Calculations on Ir3Sn7 (Im-3m, No. 229) with DFT (PBEsol) yield a bulk modulus B of 129 GPa.
With r2SCAN meta-GGA, we obtain for AlGeS (R-3m) a G-modulus of 21 GPa and a Young modulus of 51 GPa.
Calculations on LaCuSi (P63/mmc) with r²SCAN, harmonic yield a minimum optical phonon frequency at q = 0 (r2SCAN, imaginary given as negative) of 81 1/cm, a max. phonon frequency at q = 0 (r2SCAN, without NAC) of 282 1/cm, a lowest phonon frequency at cell-doubling wave vectors from r2SCAN (negative values denote imaginary modes) of 52 1/cm, a largest-magnitude imaginary frequency in the r2SCAN phonon spectrum (shown as negative, 0 if none) of 0 1/cm, a highest frequency in the r²SCAN phonon dispersion of 314 1/cm and a phonon DOS centroid (r2SCAN) of 160 1/cm.
Calculations on Ti3IrO (Cmcm, No. 63) with a learned potential, quasi-harmonic to first order, on a structure that the potential relaxed and DFT didn't yield a thermal expansion coefficient along the c axis at room temperature from a machine-learned potential of 8.0 ppm/K.
With HSE06 hybrid DFT, we obtain for Sn5S6 (P-1) a calculated bandgap of 1.11 eV.
Calculations on Ti4H9 (I4/mmm, No. 139) with r2SCAN meta-GGA yield a bulk modulus B of 151 GPa.
Calculations on the (11-20) surface plane of CaAl2Sb2O7 (R32, No. 155) with r2SCAN meta-GGA yield a γ_surf of 0.71 J m-2.
Calculations on Cu2MgSiTeSe3 (Cm) with HSE06 hybrid DFT yield a calculated bandgap of 1.78 eV.